{"formula": "tetragonal Zr2Ni9Sn", "sg": "No. 123", "xc": "r2SCAN", "hyperbolic bandwidth [eV]": 0.00, "average interband contribution to Im(ε) in the 800–2500 nm range": 43}
{"formula": "cubic Cs2TlRuCl6", "sg": "No. 225", "xc": "r2SCAN+rVV10", "μ_Ru [Bohr magnetons]": 0.75}